{"formula": "single Ge-for-Al substitution in the terminating Al plane of NiAl(100)", "xc": "r²SCAN+rVV10 on rescaled rev-vdW-DF2 geometries", "remark": "the same calculation in rev-vdW-DF2 missed its lab check on pure metals", "impurity segregation energy, E(this site) − E(same site type 5.7 Å deep) [eV]": -0.89}
{"formula": "Si", "sg": "Fd-3m", "case": "interstitial nickel at a coherent (111) twin boundary, charge state 0", "xc": "HSE06 on r²SCAN geometries (VASP)", "remark": "not checked against measurements", "minimum segregation energy over the fault sites (E_seg < 0 when bound) [eV]": -0.271}
{"formula": "CdS", "sg": "P63mc", "case": "Cu replacing Cd at the I2 fault, (0001) plane,, charge state -1", "xc": "r2SCAN meta-GGA", "remark": "not checked against measurements", "dopant segregation energy at the site closest to the fault plane, taken from the side of the polar fault with the lower dopant energy, negative values meaning segregation is favored [eV]": 0.019, "dopant segregation energy at the most favorable site near the fault, taken from the side of the polar fault with the lower dopant energy, negative values meaning segregation is favored [eV]": 0.000}
{"formula": "SiC", "sg": "P63mc", "case": "substitutional Sb on the Si site at the (4,1) stacking fault on the (0001) plane, 4H, Zhdanov sequence towards the Si face, q = +1", "xc": "r²SCAN (VASP)", "remark": "not checked against measurements; uncertain by about 0.005 eV from the potential step across the fault", "segregation energy (on the site nearest the fault plane, negative if bound, from the bulk's hexagonal site, from the side of the polar fault on which the guest's energy is lower) [eV]": 0.124, "segregation energy (on the lowest site near the fault, negative if bound, from the bulk's hexagonal site, from the side of the polar fault on which the guest's energy is lower) [eV]": 0.021}
{"formula": "Au", "sg": "Fm-3m", "case": "tin replacing gold at the intrinsic stacking fault on the (111) plane", "xc": "RPBE on rescaled r²SCAN geometries (VASP)", "remark": "not checked against measurements", "E_seg at the site nearest the fault plane, negative for binding [eV]": -0.074}
{"formula": "Ta", "sg": "Im-3m", "case": "Be substituting for Ta at the (112) coherent twin boundary, after in-plane rigid-body translation from the ideal configuration", "xc": "r2SCAN meta-GGA", "remark": "not checked against measurements; the reference site may not be converged", "E_seg at the site nearest the fault plane, negative for binding [eV]": -0.071, "E_seg at the most stable site near the fault, negative for binding [eV]": -0.185}
{"formula": "W", "sg": "Im-3m", "case": "W-site Ir at the energy barrier top for 1/2[1-11] shear on (110)", "xc": "r2SCAN meta-GGA", "remark": "not checked against measurements", "E_seg at the site nearest the fault plane, negative for binding [eV]": -1.091, "Δγ per 1% of sites (dilute random solution estimate) [mJ/m²]": -67.6}
{"formula": "Ti", "sg": "P63/mmc", "case": "Ti-site Rh at the energy barrier top for 1/3[-12-10] shear on (10-10)", "xc": "r2SCAN meta-GGA", "remark": "not checked against measurements; this method probably overstates the magnetism", "E_seg at the site nearest the fault plane, negative for binding [eV]": -0.356, "E_seg at the most stable site near the fault, negative for binding [eV]": -0.564}
{"formula": "substitutional Cu at the Co site 3.0 Å below the Co/Si-terminated CoSi(100) surface", "xc": "rev-vdW-DF2", "remark": "this method missed its lab check on pure metals", "impurity segregation energy, E(this site) − E(same site type 4.3 Å deep) [eV]": -0.14}
{"formula": "CdTe", "sg": "F-43m", "case": "interstitial He at the intrinsic stacking fault on (111), charge 0", "xc": "PBEsol on r²SCAN geometries", "remark": "not checked against measurements", "minimum segregation energy over the fault sites (E_seg < 0 when bound) [eV]": -0.082}
{"formula": "Re", "sg": "P63/mmc", "case": "Re vacancy at the I2 stacking fault on (0001)", "xc": "PBEsol on r²SCAN geometries", "remark": "not checked against measurements; the reference site may not be converged", "E_seg at the site nearest the fault plane, negative for binding [eV]": -0.002, "E_seg at the most stable site near the fault, negative for binding [eV]": -0.018}
{"formula": "AlRu", "sg": "Pm-3m", "case": "Al substituting for Ru at the unstable stacking fault for [001] slip on the (110) plane", "xc": "r2SCAN meta-GGA", "remark": "not checked against measurements; this method probably overstates the magnetism; the straight path's top, though a path that relaxes sideways is lower", "E_seg at the site nearest the fault plane, negative for binding [eV]": 0.345, "E_seg at the most stable site near the fault, negative for binding [eV]": -0.019}
{"formula": "AlSb", "sg": "F-43m", "case": "cadmium replacing aluminum at the intrinsic stacking fault on the (111) plane, charge state -1", "xc": "r²SCAN (VASP)", "remark": "not checked against measurements; uncertain by about 0.005 eV from the potential step across the fault", "dopant segregation energy at the site closest to the fault plane, taken from the side of the polar fault with the lower dopant energy, negative values meaning segregation is favored [eV]": -0.016}
{"formula": "Mo", "sg": "Im-3m", "case": "Mo-site Au at the energy barrier top for 1/2[1-11] shear on (110)", "xc": "RPBE on r²SCAN geometries", "remark": "not checked against measurements", "E_seg at the site nearest the fault plane, negative for binding [eV]": -0.946}
{"formula": "InP", "sg": "F-43m", "case": "O substituting for P at the (111) coherent twin boundary, rotation twin, q = +1", "xc": "HSE06 on r²SCAN geometries (VASP)", "remark": "not checked against measurements; uncertain by about 0.005 eV from the potential step across the fault", "dopant segregation energy at the site closest to the fault plane, taken from the side of the polar fault with the lower dopant energy, negative values meaning segregation is favored [eV]": -0.031}
{"formula": "Ge", "sg": "Fd-3m", "case": "interstitial Fe at the intrinsic stacking fault on (111), charge 0", "xc": "r²SCAN (VASP)", "remark": "not checked against measurements", "minimum segregation energy over the fault sites (E_seg < 0 when bound) [eV]": -0.136}
{"formula": "Ru", "sg": "P63/mmc", "case": "Al on Ru's site at the I1 stacking fault on (0001)", "xc": "PBEsol on r²SCAN geometries", "remark": "not checked against measurements; the reference site may not be converged", "E_seg at the site nearest the fault plane, negative for binding [eV]": -0.255}
{"formula": "substitutional O at the Al site 2.2 Å below the Al/Ir-terminated IrAl(110) surface", "case": "O shifts off the site during geometry optimization", "xc": "rev-vdW-DF2", "remark": "this method missed its lab check on pure metals; metastable, as the impurity lies over 1 eV lower away from the site; reference state: a whole plane shifted sideways, so it may depend on the slab's size", "impurity segregation energy, E(this site) − E(same site type 4.4 Å deep) [eV]": 0.50}
{"formula": "Ir", "sg": "Fm-3m", "case": "copper replacing iridium at the intrinsic stacking fault on the (111) plane", "xc": "PBEsol on r²SCAN geometries", "remark": "not checked against measurements", "E_seg at the site nearest the fault plane, negative for binding [eV]": -0.281}
{"formula": "GaAs", "sg": "F-43m", "case": "Fe substituting for Ga at the (111) coherent twin boundary, rotation twin, q = 0", "xc": "r²SCAN (VASP)", "remark": "not checked against measurements", "E_seg at the site nearest the fault plane, negative for binding [eV]": -0.026, "change in the fault energy per 1% of sites (of the Ga sites, estimated for a dilute random solution) [mJ/m²]": -0.4}
{"formula": "InAs", "sg": "F-43m", "case": "cadmium replacing indium at the intrinsic stacking fault on the (111) plane, charge state -1", "xc": "HSE06 on r²SCAN geometries (VASP)", "remark": "not checked against measurements; uncertain by about 0.005 eV from the potential step across the fault", "dopant segregation energy at the site closest to the fault plane, taken from the side of the polar fault with the lower dopant energy, negative values meaning segregation is favored [eV]": 0.019, "dopant segregation energy at the most favorable site near the fault, taken from the side of the polar fault with the lower dopant energy, negative values meaning segregation is favored [eV]": 0.000}
{"formula": "AlN", "sg": "F-43m", "case": "Mn on Al's site at the intrinsic stacking fault on (111), charge -1", "xc": "PBEsol on r²SCAN geometries", "remark": "not checked against measurements", "dopant segregation energy at the site closest to the fault plane, taken from the side of the polar fault with the lower dopant energy, negative values meaning segregation is favored [eV]": 0.509, "dopant segregation energy at the most favorable site near the fault, taken from the side of the polar fault with the lower dopant energy, negative values meaning segregation is favored [eV]": 0.002}
{"formula": "Ni-terminated δ-Ni2Si(100) with Ti substituted for one Si atom 3.1 Å below the surface", "case": "lattice constants ordered b < a < c", "xc": "r²SCAN+rVV10 on rescaled rev-vdW-DF2 geometries", "remark": "the same calculation in rev-vdW-DF2 missed its lab check on pure metals", "impurity segregation energy, E(this site) − E(same site type 3.5 Å deep) [eV]": -0.03}
{"formula": "Zr", "sg": "P63/mmc", "case": "Bi replacing Zr at the I2 fault, (0001) plane,", "xc": "RPBE on r²SCAN geometries", "remark": "not checked against measurements", "E_seg at the site nearest the fault plane, negative for binding [eV]": -0.399}
{"formula": "ScAl3", "sg": "Pm-3m", "case": "Mo substituting for Al at the (111) coherent twin boundary, twinned by reflection", "xc": "r²SCAN (VASP)", "remark": "not checked against measurements", "E_seg at the site nearest the fault plane, negative for binding [eV]": -0.098, "change in the fault energy per 1% of sites (of the Al sites, estimated for a dilute random solution) [mJ/m²]": -3.8}
{"formula": "GaN", "sg": "P63mc", "case": "Na_i at the (11-20) prismatic stacking fault (PSF), fault vector 1/2[1-101], defect charge q = +1", "xc": "r2SCAN meta-GGA", "remark": "not checked against measurements", "minimum segregation energy over the fault sites (E_seg < 0 when bound) [eV]": -2.578}
{"formula": "TiSi2", "sg": "Fddd", "case": "O on Si's site at the stacking fault on (001), with a shift of 1/4[110], axes b < a < c", "xc": "r2SCAN meta-GGA", "remark": "not checked against measurements; the reference site may not be converged; a lower structure may be missing", "E_seg at the site nearest the fault plane, negative for binding [eV]": -0.214}
{"formula": "Pt", "sg": "Fm-3m", "case": "aluminum replacing platinum at the intrinsic stacking fault on the (111) plane", "xc": "PBEsol on r²SCAN geometries", "remark": "not checked against measurements", "E_seg at the site nearest the fault plane, negative for binding [eV]": -0.003, "E_seg at the most stable site near the fault, negative for binding [eV]": -0.041}
{"formula": "Rh", "sg": "Fm-3m", "case": "Nb substituting for Rh at the (111) coherent twin boundary", "xc": "PBEsol on r²SCAN geometries", "remark": "not checked against measurements", "E_seg at the site nearest the fault plane, negative for binding [eV]": -0.061, "E_seg at the most stable site near the fault, negative for binding [eV]": -0.119}
{"formula": "Sb_Ir in IrSi(011) (Si-terminated, site depth 0.8 Å)", "case": "lattice parameters b < a < c, Sb moves off the lattice site on relaxation", "xc": "r²SCAN+rVV10 on rescaled rev-vdW-DF2 geometries", "remark": "the same calculation in rev-vdW-DF2 missed its lab check on pure metals; metastable, as the impurity lies lower away from the site; reference state: a whole plane shifted sideways, so it may depend on the slab's size; reference state: metastable, as a structure with a displaced host atom lies lower", "impurity segregation energy, E(this site) − E(same site type 3.5 Å deep) [eV]": -2.18}
{"formula": "Al", "sg": "Fm-3m", "case": "Zn substituting for Al at the (111) coherent twin boundary", "xc": "PBEsol on rescaled r²SCAN geometries (VASP)", "remark": "not checked against measurements", "E_seg at the site nearest the fault plane, negative for binding [eV]": 0.003, "E_seg at the most stable site near the fault, negative for binding [eV]": -0.007}
{"formula": "GaSb", "sg": "F-43m", "case": "Fe_Ga at the (110) APB, charge state 0", "xc": "PBEsol on r²SCAN geometries", "remark": "not checked against measurements", "E_seg at the site nearest the fault plane, negative for binding [eV]": 0.125, "E_seg at the most stable site near the fault, negative for binding [eV]": -0.049}